{"compound": "InGaZnO4 (R3m) with Mn on 11.1% of the Zn sites (1.4×10²¹ cm⁻³)", "system": "crystal with Ga and Zn in separate layers, periodic array of neutral dopants, at the undoped r2SCAN lattice, no spin-orbit coupling", "method": "LAK on r2SCAN geometries", "remark": "not checked against measurements; the valence band edge is ill-defined", "computed mean energy of the second-lowest majority-spin Mn d gap level relative to the VBM [eV]": 1.25, "computed bottom of the second-lowest majority-spin Mn d level in the gap (above the valence band edge) [eV]": 1.22, "computed top of the second-lowest majority-spin Mn d level in the gap (above the valence band edge) [eV]": 1.31, "filling of the second-lowest majority-spin Mn d level in the gap [%]": 100, "share on Mn of the second-lowest majority-spin Mn d level in the gap [%]": 70}